Calculations on Ca2MgWO6 (P2_1/c) with DFT (r2SCAN) yield a median energy of optical transitions of 8.548 eV. With LDA+U, we obtain for MgTiO3 (P4mm) a CBM effective mass of 0.54 m0. With EAM (force field), we obtain for PtAgCuAl (Pmmm) (remark: doubtful: it relaxed to a cell whose proportions differ from the given one's by over 8%) a lowest zone-center optical phonon frequency (negative if imaginary) of 106.7 1/cm. Calculations on BaCuZnGe2 (I-4m2) with PET-OMat-S (machine-learned potential) (remark: without LO-TO splitting) yield a highest-frequency Γ mode without LO–TO splitting of 183 1/cm. With DFT (r2SCAN), we obtain for FeCo4Pt (F-43m) (remark: without LO-TO splitting) a highest-frequency Γ mode without LO–TO splitting of 388 1/cm. Calculations on SrSnSe2 (P4/mmm) with MACE-MPA-0 (machine-learned potential) yield a lowest zone-center optical phonon frequency (negative if imaginary) of -76.00 1/cm. Calculations on MoPt2Se4Te2 (Cm) with r2SCAN+rVV10 yield a theoretical band gap of 0.00 eV. With r2SCAN-L, we obtain for LiH3O2 (C2/m) (under biaxial strain of -0.75% in the (001) plane) a CBM effective mass of 0.57 m0. With MACE-MPA-0 (machine-learned potential), we obtain for Ni6Al5Ga (Cmmm) a formation energy per atom of -0.61 eV atom⁻¹. With hybrid DFT (HSE06), we obtain for Cd7Se3Te4 (R3m) a theoretical band gap of 1.00 eV. With DFT (PBEsol), we obtain for Hg2PbBi5 (Cm) (+2.4% biaxial strain in the (010) plane, other dimensions held) a DOS within ~0.2 eV of E_F of 0.486 states/eV per atom, an E(ε) − E(0) of 8.553 meV atom⁻¹ and an average in-plane normal stress (+ tensile, − compressive) of 1.838 GPa. Calculations on Co2InBi2 (P2_1/m) with WC (remark: doubtful) yield a DOS within ~0.2 eV of E_F of 0.829 states/eV per atom. With PBEsol+SOC, we obtain for Ti5Ta (P-62m) (+2.4% uniaxial deformation along [0001]) a mean atomic volume of 17.1 Å³ per atom. With DFT (r2SCAN), we obtain for LuSeO3F (P-1) (under biaxial strain of -1.5% in the (001) plane) a CBM effective mass of 1.87 m0. With DFT (r2SCAN), we obtain for hexagonal SrNiO3 (uniaxially strained by +3% along [1-100], zero transverse strain) (remark: doubtful) a CBM effective mass of 1.49 m0. Calculations on Ag2Se3 (Immm) with TM (remark: doubtful: it includes the strain energy of another functional's geometry) yield a formation energy per atom of 0.16 eV atom⁻¹. Calculations on Cu2MnCl4 (I-4) with PBEsol+SOC yield a maximum local spin moment of 4.310 μ_B and a largest magnitude of the atomic orbital moment μ_L of 0.004 μ_B. With hybrid DFT (HSE06), we obtain for Ca2CoNi3P4 (P-4m2) a DOS within ~0.2 eV of E_F of 0.250 states/eV per atom, a degree of spin polarisation around E_F of -6.54 % and a maximum local spin moment of 1.825 μ_B. With DFT (LDA), we obtain for HfZrMoSe6 (R3) (remark: doubtful) a reflectivity R(λ = 589 nm) of 34.92 %, a real part of the complex refractive index at 589 nm of 2.465, a 589 nm extinction coefficient of 1.773, a real part of the complex refractive index at 193 nm of 1.976 and a 193 nm extinction coefficient of 2.188. Calculations on MgCd5S3Te3 (P3m1) (keeping the MgHg5S3Te3 lattice) with PET-OMAD-S (machine-learned potential) yield a Voigt–Reuss–Hill shear modulus of 13.09 GPa, a VRH Young's modulus of 35.64 GPa, an elastic stiffness constant C11 of 61.96 GPa, an elastic stiffness constant C12 of 35.04 GPa, an elastic stiffness constant C13 of 29.39 GPa and an elastic stiffness constant C33 of 76.00 GPa. Calculations on Ti3Ga (Cmcm) (on the lattice of Ti3Pb) with DFT (PBEsol) (remark: doubtful: the average over energy may be far from the value at the Fermi level itself, and can even change the other way) yield a DOS within ~0.2 eV of E_F of 1.081 states/eV per atom. With DFT (PBEsol), we obtain for ordered Sr0.5Ca0.5NbO3 (P4/mmm) a formation energy per atom of -2.92 eV atom⁻¹. With LDA+SOC, we obtain for SnPtTe4 (Imma) (remark: doubtful) a DOS within ~0.4 eV of E_F of 0.441 states/eV per atom. Calculations on In3AsS3 (Cm) (under biaxial strain of -0.75% in the (010) plane) with DFT (r2SCAN) yield a mean atomic volume of 27.8 Å³ per atom.